DFT results

| Crystal | System | Theory | Remark | QCC C_Q for Zn-67 [MHz] | Asymmetry parameter of the nuclear quadrupole interaction |
|---|---|---|---|---|---|
| a-InGaZnO4 cooled at a rate of 3 × 10¹² K/s | Zn atom (bonded to 4 O; 3.17 Å from the defect) at an O vacancy (charge +2; the missing O was bonded to 2 Ga and 1 Zn; nearest metals Ga at 1.9 Å, Ga at 2.0 Å, Zn at 2.7 Å, Zn at 2.8 Å and Zn at 3.2 Å) | r²SCAN | such values missed their lab check; a learned potential made the glass | -18.1 | 0.71 |